| compound | space group | case | functional | electron band mass [m0] | expt. |
|---|---|---|---|---|---|
| mercury indium aluminum telluride (HgInAlTe4) | I-4, #82 | - | PBE+D3 | 0.11 | - |
| beta-SiC | - | +0.5% biaxial strain in the (001) plane | GFN1-xTB (tight binding) | 0.43 | unstrained SiC (zincblende, F-43m): electron mass = 0.31 m_e |